DFT results

When the (12-1) surface plane of Co3Y2Si5 [C2/c] (terminated by Co3Y2Si5 over Co3Y2Si5) is calculated with r2SCAN, the work function Φ is 4.19 eV.